Task: estimate the ωB97X-D3(BJ) result for gaseous TeCl(NEt2)⁺ (doublet, cation of: chloro(diethylamido)tellurium) (remark: the ion is at best metastable).
Answer: Te-Cl distance 2.266 Å, Te-N distance 1.956 Å and Cl-Te-N angle 98 degrees